Calculated properties

r²SCAN gives a Si dangling bond (backed by two Si and one Ge, a model of the Pb1 centre) near the interface of SiO₂ on Si₀.₇₅Ge₀.₂₅(001) with the in-plane lattice parameter of the Si₀.₇₅Ge₀.₂₅ fixed to that of Si (1.0 Å into the Si0.75Ge0.25 from interface 1, total charge 0, reaction: Si-H + HF → Si-F + H2) (remark: one path at one site in one model; not checked against measurements) a transition-state energy relative to the isolated neutral passivated site and gas-phase HF of 1.40 eV and a reaction energy for infinitely separated reactants and products of -0.85 eV. RPBE predicts that a Ga dangling bond (backed by two As and one O) near the interface of Al2O3 on Ga-terminated GaAs(001) (0.8 Å into the GaAs from interface 1, the upper cation-terminated (001) face of GaAs against Al2O3, total charge 0, reaction: Ga-H + HF → Ga-F + H2) (remark: one path at one site in one model; not checked against measurements) has a transition-state energy relative to the isolated neutral passivated site and gas-phase HF of 1.46 eV and a reaction energy for infinitely separated reactants and products of -1.08 eV. HSE predicts that Si dangling-bond defect of the Si_2O≡Si type near the interface of SiO₂ on Si(001) (1.2 Å into the Si from interface 1, total charge 0, reaction: Si-H + HF → Si-F + H2) (remark: one path at one site in one model; not checked against measurements) has a transition-state energy relative to the isolated neutral passivated site and gas-phase HF of 1.20 eV, a final-state energy relative to the isolated neutral passivated site and gas-phase HF of -1.14 eV and a reaction energy for infinitely separated reactants and products of -1.15 eV. HISS gives a Ga dangling bond (backed by three N) near the interface of SiO2 on the polar faces of GaN (0.7 Å into the GaN from interface 1, the Ga face, (0001), of GaN against SiO2, total charge 0, reaction: Ga-H + HF → Ga-F + H2) (remark: one path at one site in one model; the H2 is bound to the site; an end point may not be fully relaxed; more than one step, with one saddle converged; not checked against measurements) a transition-state energy relative to the isolated neutral passivated site and gas-phase HF of 0.24 eV. r2SCAN+rVV10 predicts that a gallium dangling bond back-bonded to three nitrogen atoms near the interface of Si₃N₄ on polar GaN faces (0.6 Å into the GaN from interface 1, the Ga face, (0001), of GaN against Si3N4, total charge 0, reaction: Ga-H + HF → Ga-F + H2) (remark: one path at one site in one model; a doubtful saddle; no saddle lies above both ends; not checked against measurements) has a transition-state energy relative to the isolated neutral passivated site and gas-phase HF of 1.38 eV. HISS gives a Si dangling bond (backed by two Si and one O) near the interface of HfO2/SiO2 on Si(001) (0.5 Å into the Si from interface 4, the lower (001) face of Si against SiO2, total charge 0, reaction: among the atoms of Si-H + HF, a step that breaks Si-H, O-H and Hf-F and forms Si-F, Hf-H and H-H) (remark: one path at one site in one model; a more direct path may be much lower; not checked against measurements) a transition-state energy relative to the isolated neutral passivated site and gas-phase HF of 1.36 eV. r²SCAN predicts that an As dangling bond with one As, one Ga and one In back-bond near the Al₂O₃/As-terminated In₀.₅Ga₀.₅As(001) interface (1.3 Å into the In0.5Ga0.5As from interface 1, the upper As-terminated (001) face of In0.5Ga0.5As against Al2O3, total charge 0, reaction: As-H + HF → As-F + H2) (remark: one path at one site in one model; an end point may not be fully relaxed; more than one step, with one saddle converged; not checked against measurements) has a transition-state energy relative to the isolated neutral passivated site and gas-phase HF of 1.20 eV. HISS predicts that a Si dangling bond (backed by one Ge, one O and one Si) near the interface of HfO2/SiO2 on Si0.75Ge0.25(001) strained to Si (0.6 Å into the Si0.75Ge0.25 from interface 1, the upper (001) face of Si0.75Ge0.25 against SiO2, total charge 0, reaction: Si-H + HF → Si-F + H2) (remark: one path at one site in one model; more than one step, with one saddle converged; not checked against measurements) has a transition-state energy relative to the isolated neutral passivated site and gas-phase HF of 1.49 eV.